formula & case & method & remark & Mo 3d5/2 binding energy (referenced to the Fermi level, calibrated to one measured line) [eV] & ΔBE(Mo 3d5/2) vs. the substrate peak [eV] \\
\hline
bare Mo(110) & surface Mo atom (bonded to 10 Mo, and to F of the adsorbate; 0.1 Å above the adsorbate-free surface's top heavy atom) beside intact adsorbed HF, coverage 0.89 per nm² & PBEsol ΔSCF on r²SCAN+rVV10 geometries & its lab check passed, but had no case like this; at best metastable, as a reacted form is lower & 227.81 & -0.08 \\